Simulation summary

With DFT (r2SCAN), we obtain for the 12 O atoms (those within 4 Å of the defect) at interstitial H (charge -1; as H on metal; nearest metals In at 1.8 Å, In at 1.9 Å, In at 2.6 Å, Zn at 3.2 Å and In at 3.6 Å) in non-crystalline InGaZnO4 formed by cooling at 270 kelvin per picosecond (remark: not checked against measurements; a learned potential made the glass; usually not the lowest form at this charge; without the cell's charged background, about 0.2 eV higher per unit of positive charge) a mean initial-state O 1s core-level shift (CLS) in binding energy vs. the same atoms without the defect of -0.06 eV.